[scalar-relativistic CCSD(T)] an isolated pair of neutral K and Au atoms, lowest electronic state found, relative to the separate atoms (remark: not checked against measurements): potential energy of interaction with the atoms 0.4 Å apart = 4013.7 eV, potential energy of interaction with the atoms 0.45 Å apart = 2839.0 eV, potential energy of interaction with the atoms 0.6 Å apart = 1159.8 eV, potential energy of interaction with the atoms 0.7 Å apart = 680.2 eV, potential energy of interaction with the atoms 0.8 Å apart = 404.2 eV, potential energy of interaction with the atoms 0.9 Å apart = 247.0 eV
[scalar-relativistic PBE0] an isolated pair of neutral Tl and Bi atoms, lowest electronic state found, relative to the separate atoms (remark: not checked against measurements): potential energy of interaction with the atoms 0.45 Å apart = 8596.3 eV, potential energy of interaction with the atoms 0.5 Å apart = 6038.4 eV, potential energy of interaction with the atoms 0.6 Å apart = 3246.9 eV, potential energy of interaction with the atoms 0.7 Å apart = 1875.8 eV, potential energy of interaction with the atoms 0.8 Å apart = 1125.1 eV, potential energy of interaction with the atoms 0.9 Å apart = 697.6 eV
[scalar-relativistic CCSD(T)] isolated neutral S–Nb diatomic system, lowest state found, referenced to the free atoms (remark: not checked against measurements): potential energy of interaction with the atoms 0.2 Å apart = 11829.1 eV, potential energy of interaction with the atoms 0.3 Å apart = 4742.0 eV, potential energy of interaction with the atoms 0.35 Å apart = 3297.1 eV, potential energy of interaction with the atoms 0.4 Å apart = 2368.5 eV, potential energy of interaction with the atoms 0.45 Å apart = 1689.4 eV, potential energy of interaction with the atoms 0.5 Å apart = 1228.9 eV
[scalar-relativistic r2SCAN] an isolated pair of neutral Kr atoms, lowest electronic state found, relative to the separate atoms (remark: this method missed its lab check on noble gases' repulsion below 80 eV): potential energy of interaction with the atoms 0.7 Å apart = 659.9 eV, potential energy of interaction with the atoms 0.8 Å apart = 410.8 eV, potential energy of interaction with the atoms 0.9 Å apart = 271.3 eV, potential energy of interaction with the atoms 1 Å apart = 185.4 eV, potential energy of interaction with the atoms 1.1 Å apart = 128.5 eV, potential energy of interaction with the atoms 1.2 Å apart = 90.43 eV
[scalar-relativistic MP2] an isolated pair of neutral Al and Mn atoms, lowest electronic state found, relative to the separate atoms (remark: not checked against measurements): potential energy of interaction with the atoms 0.15 Å apart = 11078.1 eV, potential energy of interaction with the atoms 0.2 Å apart = 6323.5 eV, potential energy of interaction with the atoms 0.25 Å apart = 4013.3 eV, potential energy of interaction with the atoms 0.3 Å apart = 2703.3 eV, potential energy of interaction with the atoms 0.35 Å apart = 1824.9 eV, potential energy of interaction with the atoms 0.4 Å apart = 1266.8 eV
[scalar-relativistic r2SCAN] an isolated pair of neutral Ne and Mn atoms, lowest electronic state found, relative to the separate atoms (remark: not checked against measurements): potential energy of interaction with the atoms 0.125 Å apart = 12096.1 eV, potential energy of interaction with the atoms 0.15 Å apart = 8752.6 eV, potential energy of interaction with the atoms 0.2 Å apart = 4980.8 eV, potential energy of interaction with the atoms 0.25 Å apart = 3106.0 eV, potential energy of interaction with the atoms 0.3 Å apart = 2087.8 eV, potential energy of interaction with the atoms 0.35 Å apart = 1469.1 eV
[scalar-relativistic LDA] isolated neutral La–Lu diatomic system, lowest state found, referenced to the free atoms (remark: not checked against measurements): potential energy of interaction with the atoms 2.6 Å apart = -2.342 eV
[scalar-relativistic LDA] isolated neutral P–Pb diatomic system, lowest state found, referenced to the free atoms (remark: not checked against measurements): potential energy of interaction with the atoms 0.3 Å apart = 7277.4 eV, potential energy of interaction with the atoms 0.35 Å apart = 4916.6 eV, potential energy of interaction with the atoms 0.4 Å apart = 3430.5 eV, potential energy of interaction with the atoms 0.45 Å apart = 2446.4 eV, potential energy of interaction with the atoms 0.5 Å apart = 1783.2 eV, potential energy of interaction with the atoms 0.6 Å apart = 1010.6 eV
[scalar-relativistic MP2] isolated neutral Ti–Te diatomic system, lowest state found, referenced to the free atoms (remark: not checked against measurements): potential energy of interaction with the atoms 1.2 Å apart = 76.87 eV, potential energy of interaction with the atoms 1.5 Å apart = 22.06 eV, potential energy of interaction with the atoms 1.6 Å apart = 13.67 eV, potential energy of interaction with the atoms 1.8 Å apart = 3.775 eV, potential energy of interaction with the atoms 2 Å apart = -0.758 eV, potential energy of interaction with the atoms 2.2 Å apart = -2.516 eV
[scalar-relativistic r2SCAN] isolated neutral In–Lu diatomic system, lowest state found, referenced to the free atoms (remark: not checked against measurements): potential energy of interaction with the atoms 0.9 Å apart = 408.7 eV, potential energy of interaction with the atoms 1 Å apart = 255.8 eV, potential energy of interaction with the atoms 1.1 Å apart = 165.5 eV, potential energy of interaction with the atoms 1.2 Å apart = 109.1 eV, potential energy of interaction with the atoms 1.3 Å apart = 72.79 eV, potential energy of interaction with the atoms 1.4 Å apart = 49.00 eV
[scalar-relativistic r2SCAN] an isolated pair of neutral O and W atoms, lowest electronic state found, relative to the separate atoms (remark: not checked against measurements): potential energy of interaction with the atoms 0.2 Å apart = 9271.9 eV, potential energy of interaction with the atoms 0.25 Å apart = 5674.3 eV, potential energy of interaction with the atoms 0.3 Å apart = 3680.8 eV, potential energy of interaction with the atoms 0.35 Å apart = 2453.6 eV, potential energy of interaction with the atoms 0.4 Å apart = 1685.1 eV, potential energy of interaction with the atoms 0.45 Å apart = 1193.5 eV
[scalar-relativistic PBE0] an isolated pair of neutral Na and Se atoms, lowest electronic state found, relative to the separate atoms (remark: not checked against measurements): potential energy of interaction with the atoms 1.8 Å apart = 1.513 eV, potential energy of interaction with the atoms 2 Å apart = -0.503 eV, potential energy of interaction with the atoms 2.2 Å apart = -1.725 eV
[scalar-relativistic Hartree-Fock] isolated neutral Ne–Re diatomic system, lowest state found, referenced to the free atoms (remark: not checked against measurements; lacks spin-orbit coupling, which matters here): potential energy of interaction with the atoms 2.6 Å apart = 0.470 eV, potential energy of interaction with the atoms 2.8 Å apart = 0.292 eV, potential energy of interaction with the atoms 3 Å apart = 0.182 eV, potential energy of interaction with the atoms 3.25 Å apart = 0.101 eV
[scalar-relativistic CCSD(T)] isolated neutral Ge–Sr diatomic system, lowest state found, referenced to the free atoms (remark: not checked against measurements): potential energy of interaction with the atoms 0.4 Å apart = 3689.8 eV, potential energy of interaction with the atoms 0.45 Å apart = 2628.7 eV, potential energy of interaction with the atoms 0.5 Å apart = 1934.2 eV, potential energy of interaction with the atoms 0.6 Å apart = 1084.1 eV, potential energy of interaction with the atoms 0.7 Å apart = 603.4 eV, potential energy of interaction with the atoms 0.8 Å apart = 359.3 eV
[scalar-relativistic ωB97M-V] isolated neutral S–Mo diatomic system, lowest state found, referenced to the free atoms (remark: not checked against measurements): potential energy of interaction with the atoms 1.1 Å apart = 68.82 eV, potential energy of interaction with the atoms 1.2 Å apart = 43.53 eV, potential energy of interaction with the atoms 1.3 Å apart = 26.62 eV, potential energy of interaction with the atoms 1.4 Å apart = 15.15 eV, potential energy of interaction with the atoms 1.5 Å apart = 7.710 eV, potential energy of interaction with the atoms 1.6 Å apart = 2.922 eV
[scalar-relativistic ωB97M-V] isolated neutral Cr–Ni diatomic system, lowest state found, referenced to the free atoms (remark: not checked against measurements): potential energy of interaction with the atoms 0.6 Å apart = 571.7 eV, potential energy of interaction with the atoms 0.7 Å apart = 313.2 eV, potential energy of interaction with the atoms 0.8 Å apart = 181.8 eV, potential energy of interaction with the atoms 0.9 Å apart = 108.4 eV, potential energy of interaction with the atoms 1 Å apart = 64.45 eV, potential energy of interaction with the atoms 1.1 Å apart = 38.35 eV